Calculated properties

Formula, System, Method, Remark, Result
RuO2* dissociation to RuO* + O* on Si/Ru(0001) with 15.7 Si atoms/nm², 1.02 nm² cell, harmonic transition-state theory on r2SCAN+rVV10//rev-vdW-DF2, the same calculation in rev-vdW-DF2 missed its lab check on clean surfaces' barriers; the layer is metastable; no saddle was found on the path, "log10 of the forward rate constant in s⁻¹ (200 °C) 13.0; log10 of the forward rate constant in s⁻¹ (300 °C) 13.1; log10 of the forward rate constant in s⁻¹ (400 °C) 13.1; log10 of the backward rate constant in s⁻¹ (300 °C, per site at unit coverages) 8.2; log10 of the reaction probability per collision from the gas (300 °C) 0.0"
elementary step Mo(OH)* + * → Mo* + OH* on Mo(321), -, harmonic transition-state theory on RPBE//rev-vdW-DF2, -, "log10 of the forward rate constant in s⁻¹ (200 °C) 8.7; log10 of the forward rate constant in s⁻¹ (300 °C) 9.4; log10 of the forward rate constant in s⁻¹ (400 °C) 10.0; log10 of the backward rate constant in s⁻¹ (300 °C, per site at unit coverages) 6.4"
the reaction CCHCHC(C)CHC* → CCHCHCC* + CHC* on Rh(211), -, harmonic transition-state theory on rev-vdW-DF2, this method missed its lab check on barriers, "log10 of the forward rate constant in s⁻¹ (200 °C) 2.1; log10 of the forward rate constant in s⁻¹ (300 °C) 4.1; log10 of the forward rate constant in s⁻¹ (400 °C) 5.5; log10 of the backward rate constant in s⁻¹ (300 °C, per site at unit coverages) -1.1"
splitting of surface-bound PF into adsorbed fluorine and phosphorus atoms on Co(0001), -, harmonic transition-state theory on rev-vdW-DF2, this method missed its lab check on barriers, "log10 of the forward rate constant in s⁻¹ (200 °C) 5.2; log10 of the forward rate constant in s⁻¹ (300 °C) 6.6; log10 of the forward rate constant in s⁻¹ (400 °C) 7.6; log10 of the backward rate constant in s⁻¹ (300 °C, per site at unit coverages) 5.5"